tetragonal PbZr₀.₅Ti₀.₅O₃(001) thin film (space group P4mm) with gold (001) top and bottom electrodes shorted together, 17 cation planes thick, ending in (Zr,Ti)O2, ordered alloy, fcc Au strained to fit the film, abrupt single-domain model, planes counted from the interface that the polarization points away from by r²SCAN+rVV10 (remark: not checked against measurements) → layer-resolved out-of-plane cation–anion polar shift (cation layer 1) 0.31 Å, layer-resolved out-of-plane cation–anion polar shift (cation layer 2) 0.37 Å, layer-resolved out-of-plane cation–anion polar shift (cation layer 3) 0.32 Å, layer-resolved out-of-plane cation–anion polar shift (cation layer 4) 0.42 Å, layer-resolved out-of-plane cation–anion polar shift (cation layer 5) 0.32 Å, layer-resolved out-of-plane cation–anion polar shift (cation layer 6) 0.42 Å
Rh(211) (stepped surface) with Nb on one top-plane Rh site by RPBE on rescaled rev-vdW-DF2 geometries (remark: the same calculation in rev-vdW-DF2 missed its lab check on pure metals) → E_f(Nb_Rh) with respect to solid Nb and Rh -1.22 eV, segregation energy relative to the equivalent site 4.5 Å below the surface (negative if this site is favored) 0.43 eV
bare Cu(111), Br atom (bonded to 3 Cu of the surface; one of 3 alike) of reacted SbBr3 (split into Sb (on Cu) and 3 × Br (on Cu)), coverage 1.14 per nm² by r²SCAN ΔSCF on r²SCAN+rVV10 geometries (remark: its lab check passed, but had no case like this; other products may be lower) → Br 3d5/2 BE (vs. E_F, one-point calibration to experiment) 68.67 eV
aluminum nitride, Sc at the Al position neighboring H in an interstitial position (Sc_Al–Hᵢ), charge 0, spin 1/2, about Cs symmetry, nucleus: Al with 4 N at 1.87 to 1.89 Å, 3.98 Å from the atom with the most spin by DD-PBE0 on HSE06 geometries (remark: this charge is never the stable one) → e²qQ/h of ²⁷Al 1.48 MHz, Voronoi spin population of the atom 0.011 electrons
Ti on Si's site near the interface of SiO2 on the polar faces of 4H-SiC, 1.3 Å into the 4H-SiC from interface 2, the C face, (000-1), of 4H-SiC against SiO2, at a site bonded to 4 C by DFT-r2SCAN (remark: one site in one model; includes a wider rearrangement of the stack; its depth differs with its charge) → trap energy E_T − E_V for the 0/-2 transition, with E_V of 4H-SiC 2.19 eV
bixbyite indium(III) oxide, Al at the In position neighboring N at the O position (AlIn–NO), charge +2, spin 1/2, on the In site with 6 O at a mean 2.19 Å, about C1 symmetry, nucleus: O with 1 Al at 1.96 Å and 3 In at 2.17 to 2.22 Å, 2.82 Å from the atom with the most spin by DFT-HSE06 → isotropic hyperfine interaction with the oxygen-17 nucleus -9.58 MHz, ¹⁷O anisotropic HFCC A_aniso (A∥ = A_iso + 2A_aniso) -3.70 MHz, eQV_zz/h at the ¹⁷O nucleus -1.27 MHz, η_Q 0.88, Voronoi spin population of the atom 0.021 electrons, s-projected spin magnetization within the atom's PAW sphere 0.001 electrons
clean (110) surface of InP, Zn atom (in C2H5Zn; bonded to C, and to P of the surface) of the adsorbed product of the step ZnEt2 → ZnEt* + Et*, adsorbed at a surface density of 0.68 × 10¹⁴ per cm² by PBEsol ΔSCF on r²SCAN+rVV10 geometries (remark: not checked against measurements; the product may have lower forms) → core-level Zn 2p3/2 binding-energy shift relative to Zn bonded to 2 C in gaseous ZnEt2 -1.01 eV
monoclinic P21/c Hf₀.₅Zr₀.₅O₂ co-doped with Ca (3.12%) and Ta (6.25%) on the cation sublattice, fully relaxed, single Zr₁₅Hf₁₄Ta₂CaO₆₄ SQS by DFT-r2SCAN (remark: not checked against measurements) → shortest lattice parameter of the pseudocubic cell 5.130 Å, second-longest pseudocubic lattice parameter 5.203 Å, longest pseudocubic lattice parameter 5.310 Å
the gas-phase dissociation AsH(NEtMe)2 → As(NEtMe)2 + H by ωB97M-V//ωB97X-D3(BJ) (remark: not checked against measurements) → bond dissociation energy (BDE) at 0 K 2.86 eV
Si–Ge bond cleavage in Si(SiH₃)₂(OH)-GeH₃ (a cluster model of SiGe) by OH⁻ in aqueous solution, associative pathway, 3 additional explicit waters, etchant concentration 1 mol/L by ωB97M-V/SMD//B3LYP-D4 (remark: this method missed its lab check) → ΔE_elec of the reactant complex vs. separated reactants -80.3 kJ mol⁻¹, electronic energy ΔE of transition state 1 (hydrogen transfer and Si–O bond formation) referenced to the free reactants -30.0 kJ mol⁻¹, electronic energy of the first intermediate (adduct) relative to the separated reactants -74.0 kJ mol⁻¹, electronic energy of the bond-cleaved second intermediate (new substituent at the center) measured from the reactants at infinite separation -89.4 kJ mol⁻¹, electronic energy of the third saddle point (H transfer) relative to the separated-reactant limit -62.1 kJ mol⁻¹, electronic energy of the exit-channel complex relative to the separated-reactant asymptote -140.0 kJ mol⁻¹
4H-silicon carbide, vanadium at the Si position neighboring interstitial C, 4H polytype, charge +2, spin 1/2, on the quasi-cubic site of Si, about Cs symmetry, nucleus: V with 5 C at 1.78 to 2.13 Å and 3 Si at 2.47 to 2.56 Å, part of the defect and with the most spin by r²SCAN on HSE06 geometries (remark: not checked against measurements) → quadrupole coupling constant e²qQ/h for ⁵¹V -9.90 MHz
OH-terminated m-HfO₂(001) (7.6 bridging OH nm⁻²), surface Hf atom (bonded to 5 O, and to F of the adsorbate; 1.2 Å below the adsorbate-free surface's top heavy atom) beside reacted MoF6 (split into F5MoO (with O from the slab, on Hf) and F (on Hf)), adsorbed at a surface density of 0.95 × 10¹⁴ per cm² by r²SCAN+rVV10 (remark: other products may be lower) → shortest Hf–O bond length 2.01 Å, distance from Hf to its farthest bonded O neighbor 2.21 Å, r(Hf_surf–F_ads) 2.06 Å
tetragonal zirconium silicate (space group I4₁/amd), Al at the Si position (AlSi), charge 0, spin 1/2, about Cs symmetry, nucleus: Si with 4 O at 1.62 to 1.64 Å, 3.98 Å from the atom with the most spin by r²SCAN on HSE06 geometries (remark: a lower, rearranged state exists; the isotropic part lacks core polarization) → isotropic ²⁹Si hyperfine parameter A_iso 1.10 MHz, anisotropic ²⁹Si hyperfine constant b (A∥ = a + 2b) -0.17 MHz
OsAl (space group Pm-3m), interstitial P, under 1 bar each of PH3 and H2, if no compound forms by RPBE on rescaled r²SCAN geometries (remark: not checked against measurements) → common logarithm of the equilibrium P-to-host atom ratio in solid solution at 100 °C -47.9, common logarithm of the equilibrium P-to-host atom ratio in solid solution at 400 °C -26.4, common logarithm of the equilibrium P-to-host atom ratio in solid solution at 800 °C -16.3
m-zirconium dioxide, C at the O position neighboring F at the O position (CO–FO), charge 0, spin 1/2, on the O site with 4 Zr at a mean 2.21 Å and the O site with 3 Zr at a mean 2.09 Å, about C1 symmetry, nucleus: Zr with 5 O at 2.03 to 2.30 Å, 1 C at 2.20 Å and 1 F at 2.35 Å, 2.2 Å from the atom with the most spin by DFT-HSE06 (remark: this charge is never the stable one; the isotropic part is numerically unsure by about 3 MHz; the isotropic part lacks core polarization) → ⁹¹Zr Fermi contact term A_iso -26.2 MHz
germanium, substitutional Bi atom neighboring O in an interstitial position (Bi_Ge–Oᵢ), N↑ − N↓ equivalent to 1 μB at q = 0 and 0 μB at q = -1 by HISS (remark: one charge is never the lowest (negative U); the pair isn't bound at some charges; such values missed their lab check) → PL band width W(0 K) for hole capture by the -1 state 0.12 eV
(101) face of α-cristobalite (SiO₂) bearing 4.9 single silanols (≡Si–OH) per square nanometre, reaction O-SiHCl2* + H2O → O-SiCl2(OH)* + H2 (co-reactant's ligand exchange; following O-H* + SiHCl3 → O-SiHCl2* + HCl; the grafted Si is bonded to one O of the surface), 1.63 nm² surface cell by HSE06-D3(BJ)//r²SCAN+rVV10 with a ωB97M-V cluster correction (remark: not checked against measurements) → adsorption energy E_ads of the reactant (negative = exothermic) -0.70 eV, E(separated products) − E(separated reactants) -1.16 eV, energy of the adsorbed products relative to the separated reactants, prior to desorption -1.23 eV, E_des of the gas-phase product 0.07 eV
uncovered (110) face of molybdenum, band of the in-plane vibration of H bonded to three Mo (the lower in wavenumber of 2 such; one mode per cell) at the reacting site before the step F* + H* → HF (earlier: HF dissociates at a bond to H), 1.1 nm² supercell by rev-vdW-DF2 (remark: not checked against measurements) → I_IR per cell (E ⊥ surface) 0.1 km/mol
Mg+W co-substituted rocksalt GaN (cation-site fractions: 6.25% Mg, 2.08% W), fully relaxed, single Ga₄₄Mg₃WN₄₈ SQS by r²SCAN+rVV10 → volume per cation 18.83 Å^3
near-interface dangling-bond defect on a Si atom bonded to two other Si atoms and one O, in Al-doped HfO₂/SiO₂ on (001) silicon, 0.4 Å into the Si from interface 4, the lower (001) face of Si against SiO2, total charge 0, reaction: Si• + H2 → Si-H + H by RPBE (remark: one path at one site in one model; the released atom ends up bonded, not free; an end point may not be fully relaxed; the path dips below its start; the reactants have a lower arrangement; the same calculation in HSE06 missed its lab check) → energy of reaction (final minus initial state) -0.08 eV
gallium antimonide, vanadium at the Ga position, most stable geometry for each charge state by DFT-r2SCAN (remark: one charge would lose its carrier to a band; not checked against measurements) → E(0/-1) - E_VBM 0.57 eV, pressure derivative of the (0/-1) level position above the valence-band maximum 7 meV/GPa, pressure coefficient of the depth of the (0/-1) charge transition level below the conduction band edge 134 meV/GPa
gallium zinc oxide (amorphous, 1 Ga per 5 Zn), O atom (bonded to 1 Ga and 3 Zn; 3.00 Å from the defect) at an O vacancy holding one H (charge -1; as H on metal; the missing O was bonded to 2 Ga and 1 Zn; nearest metals Ga at 1.4 Å, Ga at 1.6 Å, Zn at 1.7 Å, Zn at 3.2 Å and Zn at 3.3 Å) by HSE06 on r²SCAN geometries (remark: such values missed their lab check; a learned potential made the glass; it may ionize in a larger cell; metals trap two of the electrons, and in HSE06 such forms are almost never as stable as charge +1) → electric quadrupole coupling constant C_Q of the O-17 nucleus -2.01 MHz
gallium zinc oxide (amorphous, 5 Ga per 1 Zn), Zn atom (bonded to 5 O; to 4 O without the defect; 3.30 Å from the defect) at interstitial H (charge +1; as a hydroxyl; nearest metals Ga at 2.4 Å, Zn at 2.5 Å, Ga at 3.0 Å, Ga at 3.1 Å and Ga at 3.2 Å) by DFT-r2SCAN (remark: such values missed their lab check; a learned potential made the glass) → ⁶⁷Zn quadrupole coupling C_Q (eQV_zz/h) 22.6 MHz, asymmetry parameter η of the electric field gradient tensor 0.73
HF-treated Si(111) (starting termination of one H per top Si, uptake of 5.2 HF per nm²), recoil ejection of SiF3 from the surface, kick along the outward normal to the group SiF3 as a whole, which has 1 Si-Si bond to the surface and whose Si lies 1.13 Å below the highest atom, 1.15 nm² cell at 0 K, one trajectory after a recoil of 6.271 eV, the departing fragment being the kicked atoms with any ligands that hung on them, less any that have broken away by r²SCAN molecular dynamics → sphere-projected magnetic moment of the leaving fragment at 14.8 fs 0.00 Bohr magnetons, sphere-projected magnetic moment of the leaving fragment at 28.3 fs 0.00 Bohr magnetons, sphere-projected magnetic moment of the leaving fragment at 43.3 fs 0.00 Bohr magnetons, sphere-projected magnetic moment of the leaving fragment at 61.3 fs 0.00 Bohr magnetons, sphere-projected magnetic moment of the leaving fragment at 82.3 fs 0.00 Bohr magnetons, sphere-projected magnetic moment of the leaving fragment at 109.3 fs 0.00 Bohr magnetons